## PtAl2 (Fm-3m), (100) surface, fluorite-type structure, 17.7 Å slab, with a stepped cut in a cell of 4.17 × 8.34 Å, on one of the slab's two faces, for the Al atom 0.02 Å below the outermost atom
r²SCAN results
Bader charge: 1.11 e
shortest Al-Pt distance: 2.527 Å

## cubic iron monoaluminide (FeAl) (Pm-3m), (111) surface plane, 16.4 Å slab, with a stepped cut in a cell of 4.02 × 6.96 Å, for the Fe atom 0.78 Å below the outermost atom
r²SCAN results
remark: a lower, probably false magnetic state was set aside
Bader charge: -0.78 e
shortest Fe-Fe distance: 2.342 Å

## cubic gallium(III) phosphide (GaP) (F-43m), (111) surface plane, 18.9 Å slab, with a stepped cut in a cell of 7.71 × 7.71 Å at 60°, on one of the slab's two faces, for the Ga atom 1.60 Å below the outermost atom
r²SCAN results
remark: may depend on the slab's thickness
Bader charge: 0.93 e
shortest Ga-P distance: 2.39 Å